Within HSE06, an O vacancy holding one H in amorphous In-Sn-Zn oxide (In:Sn:Zn = 4:1:1) (mean over sites, Fermi level at the conduction band minimum, against ½O2 and ½H2) (remark: a learned potential made the glass; not checked against measurements; some of its traps are shallow in r2SCAN, and may ionise in a larger cell; at some sites another trap is over 1 eV lower) is found to have a charged-state formation energy (q = -1) of 4.75 eV. Within r²SCAN, palladium segregated at the Cu(111)∥N-terminated wz-AlN(000-1) coincidence interface (solute coverage 1 atom per 0.72 nm², 13:9 coincidence cell, 13.9° rotation, AlN strained -2.2% and -2.2%) (remark: not checked against measurements; an idealized interface, with no sites tried inside the AlN; the cell's two interfaces act on each other across the thin layer; the fracture surfaces are metastable; the conductor would break within itself first; includes a transfer of charge that parted faces wouldn't have) is found to have a ΔE_seg (free surface) for a solute moving from a bulk Cu substitutional site onto the AlN fracture surface, negative if bound of 0.39 eV.